DFT results

## polar orthorhombic (Pca21) HfO2 with Ni on 6.25% of the cation sites and compensating vacancies on 3.12% of the O sites, stress-free, one quasi-random Hf30Ni2O62 cell
r²SCAN+rVV10 results
CN_eff(Ni): 4.9
average bond length l_av of Ni: 2.045 Å
CN_eff(Hf): 6.6
average bond length l_av of Hf: 2.124 Å
CN_eff(O): 3.4
average bond length l_av of O: 2.119 Å

## the aqueous conversion of [In(C2H3N3)(OH)(H2O)4]²⁺ (octahedral, singlet, ligand bound by 1 ring N, protonated at ring N) to [In(C2H2N3)(H2O)6]²⁺ (pentagonal bipyramidal, singlet, ligand bound by 1 ring N), balanced by liquid water; ligand, in any protonation state: 1,2,3-triazole
r²SCAN-D4/SMD//B3LYP-D4 with no outer waters results
remark: not checked against measurements
ΔG° at 25 °C: 22.3 kJ/mol

## layer of Co adatoms on the Co(0001) surface, A = 0.85 nm²
r²SCAN+rVV10//rev-vdW-DF2 results
remark: not checked against measurements
mean energy of formation per adsorbate from Co(s) at 1.2 per nm²: 0.95 eV

## Si–Si bond cleavage by aqueous HF2⁻ at the (111)-like Si(OH)-Si corner site of the H-terminated Si10 cage cluster, explicit solvation by 3 further H2O, 1 mol dm⁻³ etchant, by an associative mechanism
ωB97M-V/C-PCM//B3LYP-D4 results
remark: this method missed its lab check
free energy of the pre-reaction complex with respect to the isolated reactants at 25 °C: 22.1 kJ/mol
first transition-state free energy referenced to the reactants at infinite separation (silicon–fluorine bond formation, 25 °C): 57.9 kJ/mol
relative free energy ΔG of the adduct IM1 at 25 °C (separated reactants taken as zero): 40.3 kJ/mol
ΔG(separated reactants → Int2) at 25 °C, with the bond cleaved and a new substituent on the central atom: 49.0 kJ/mol
G_rel of the 3rd TS (2 H transfers, T = 25 °C, separated reactants as reference): 75.1 kJ/mol
G_rel of the product complex (25 °C, reference: infinitely separated reactants): -51.9 kJ/mol

## HF-assisted hydrolysis of the Si–F bond in Si(OSiH3)2(OH)–F (a cluster model of fluorinated SiO2) in aqueous solution, explicit solvation by 3 further H2O, 1 mol dm⁻³ etchant, by an associative mechanism
ωB97M-V/SMD//B3LYP-D4 results
remark: this method missed its lab check; the change with temperature is unreliable
activation free energy at 80 °C (largest rise from the reactants or any earlier minimum): 88.0 kJ/mol
log10 of the Eyring rate constant per bond (s⁻¹) at 80 °C and 1 M etchant: -0.2

## N at the Σ11 (113) symmetric tilt boundary about [1-10] in fcc Cu, interstitial site, solute coverage 4.72 atoms/nm²
r²SCAN + Landauer transport results
remark: this method missed its lab check on pure metals' clean boundaries; may not be converged
solute-induced increase in specific grain boundary resistance: 0.717 fΩ m²
area-specific resistance: 0.782 fΩ m²
mean probability of electron backscattering at the interface: 47.0 %
conductance per area from the Landauer formula: 0.6013 ×10¹⁵ S/m²

## gas-phase dissociative ionization e⁻ + GeH2(NCMe) → GeH(NCMe) + H⁺ + 2 e⁻, NCMe: acetonitrile
B2GP-PLYP-D3(BJ)//ωB97X-D3(BJ) results
remark: not checked against measurements
0 K thermochemical threshold energy: 16.43 eV

## one Al atom on free-standing monolayer 1H-TaS2 with one S vacancy in the upper face
r²SCAN+rVV10 on rev-vdW-DF2 geometries results
remark: not checked against measurements; noisy, as this method makes the sheet falsely magnetic
E_b(top→bottom) through the sheet, referenced to the landing site: 3.01 eV
bottom-to-top penetration barrier (E_b) from the as-landed adsorbed state: 2.59 eV

## the first intermediate in the aqueous cleavage of the Ga-As bond of Ga(OH)2(H2O)-AsH2 (a cluster model of GaAs) by H3PO4, 3 further explicit waters, etchant at 1 mol/L, a path on which the metal first binds the new group; at this point: with the bond whole and a new group other than water on the metal
B3LYP-D4/C-PCM results
Ga–As(leaving group) distance: 2.416 Å

## bare, unpassivated (001) surface of the C54 polymorph of TiSi2, Si atom (in H7NSi3; bonded to 2 H and N, and to Ti of the surface) of reacted trisilylamine (split into H8NSi3 (on Si and Ti) and H (on Si and Ti)), at a coverage of 0.64/nm²
RPBE ΔSCF on r²SCAN+rVV10 geometries results
remark: not checked against measurements; the thin slab distorts; the surface is metastable, as it has a lower form; other products may be lower
Si 2p3/2 core-level shift (CLS) referenced to Si coordinated by 3 H and N in gas-phase SiH3(NSi2H6), aligned to the vacuum level by adding the adsorbate-free surface's work function: -3.49 eV

## short-circuited RuAl(001)/wz-Al0.67Sc0.33N(0001)/RuAl(001) heterostructure with each electrode terminated by its Ru plane, RuAl of CsCl structure type constrained to the film's in-plane cell, ordered alloy 8 cationic layers thick with minority cations along zigzag chains, one domain, sharp interfaces
TASK on r²SCAN+rVV10 geometries results
remark: the same calculation in r2SCAN+rVV10 missed its lab check; the electrode is strained by up to 5.5%; includes any change in the interface's bonding
change in electron Schottky barrier height on polarization reversal (P away from minus toward the electrode): 0.67 eV

## Mo(N(CH3)2)2 adsorbed on Mo(110)
rev-vdW-DF2 results
net Bader charge of the adsorbate: -0.56 e
work function shift on adsorption at 1 adsorbate per 1.12 nm²: -1.09 eV
highest adsorbate normal-mode frequency (harmonic approximation): 2974 1/cm

## amorphous InGaZnO4, In atom (bonded to 5 O; 3.41 Å from the defect) at interstitial H (charge +1; as a hydroxyl; nearest metals In at 2.6 Å, In at 2.6 Å, In at 2.8 Å, Ga at 3.3 Å and In at 3.3 Å)
HSE06 on r²SCAN geometries results
remark: such values missed their lab check, which had only other elements; a learned potential made the glass
¹¹⁵In NMR quadrupolar coupling parameter C_Q: -140 MHz

## Rh (elemental rhodium) (space group No. 225), randomly distributed B interstitials, 2.9 for every 100 atomic sites of the perfect crystal
GGA-PBEsol results
N(E_F): 1.2 states/(eV atom)

## hydroxylated monoclinic HfO2(-111), with 2.3 terminal OH and 2.3 bridging OH per nm², F atom (in F5Mo; bonded to Mo, and to Hf of the surface; one of 3 alike) of the adsorbed product of the step O-H* + MoF6 → O-MoF5* + HF, coverage 0.76 per nm²
HSE06 ΔSCF on r²SCAN+rVV10 geometries results
remark: not checked against measurements; the product may have lower forms
F 1s core-electron binding energy shift (ΔCEBE) relative to F bound to Mo in an isolated MoF6 molecule: -3.28 eV

## transition state for gas-phase ligand exchange between SiF4 and Al(CH3)2Cl to give SiClF3 and Al(CH3)2F, elementary reaction 1 of 2 in the spin-singlet route
ωB97X-D3(BJ) results
Al-F bond distance (bond that forms during the reaction): 1.87 Å
Mayer bond order of the Al–F bond formed in the reaction: 0.49